Computed values

## thermal ALD of Rh on Rh(100) from Rh(C2H4)2Cp, then HCOOH, doses: 10 Pa for 2 s then 100 Pa for 10 s, with 5 s purges
a mean-field microkinetic model on rev-vdW-DF2 (worse than guessing on published processes) results
remark: this model missed its lab check; the precursor already loosens a ligand as it lands; the model has no sink for the precursor's carbon, so any that stays limits growth; no growth of Rh, with solid C favoured; that may be false, as this functional puts deposition too far uphill
net growth per cycle (GPC) of Rh at 100 °C: 0.00 atoms/nm²
net growth per cycle (GPC) of Rh at 200 °C: 0.00 atoms/nm²
net growth per cycle (GPC) of Rh at 300 °C: 0.071 atoms/nm²